DFT results

Q: What does r2SCAN+rVV10 give for tetragonal La5NSe4 (I4/mmm)?
A: The interband ε_2 at 3 eV is 2.2 and the interband ε_2 at 5 eV is 7.6.

Q: What does DFT-r2SCAN give for orthorhombic V6AuSn (Amm2) (remark: metallic, and in good metals electrons carry most of the heat)?
A: The Pugh ratio (K/G) is 2.35, the longitudinal wave velocity is 5.04 km s⁻¹, the transverse elastic wave velocity v_t is 2.63 km s⁻¹, the mean sound speed is 2.94 km s⁻¹, the Debye temperature θ_D is 353 K and the theoretical minimum κ_L is 0.93 W/(m K).

Task: estimate the r2SCAN+rVV10 result for trigonal RbYMgBr6 (P-31c).
Answer: m_e* 3.20 m_e

Task: estimate the DFT-r2SCAN result for trigonal Ni2GaAl2 (P-3m1).
Answer: calculated band gap 0.0 eV

Q: What does r2SCAN+rVV10 give for hexagonal BiPt2Te2 (P63/mmc)?
A: The occupation n_6s per Bi atom is 1.8, the Bi 6s-band center vs. E_F (occupied states) is -11.40 eV, the occupation n_6p per Bi atom is 3.1, the Bi 6p-band center vs. E_F (occupied states) is -4.09 eV, the occupation n_5d per Pt atom is 9.0 and the Pt 5d-band center vs. E_F (occupied states) is -3.62 eV.

Q: What does r2SCAN+rVV10 shifted to the HSE06 gap give for C20H17O2P (Cc)?
A: The direct absorption onset at α = 1 μm⁻¹ is 4.53 eV, the calculated onset–gap separation (E_onset − E_gap) is 0.24 eV, the direct absorption onset at α = 10 μm⁻¹ is 4.60 eV, the direct absorption coefficient at 589 nm is 0.00 per μm and the ideal solar cell efficiency for a 0.5 μm thick absorber with direct absorption only is 0.0 %.

Task: estimate the DFT-r2SCAN result for tetragonal Ir3PdAl4 (P4/mmm).
Answer: worst-axis ρ_0λ 21.8 ×10⁻¹⁶ Ω m²

Q: What does DFT-r2SCAN give for hexagonal MnNi5 (P-62m)?
A: The density of electronic states at ε_F is 0.93 per eV per atom.